Simulation summary

crystal; system; theory; remark; conduction band edge of PtS2 relative to the vacuum below the polar layer [eV]
PtS₂ monolayer on a polar CuBiP₂S₆ monolayer; √3×√3-on-1×1 heterostructure, rotation angle θ = 30°, misfit strain in the polar layer, which is polarized away from the PtS₂ on its Cu-free side; HSE06 on r²SCAN+rVV10 geometries; not checked against measurements; -3.967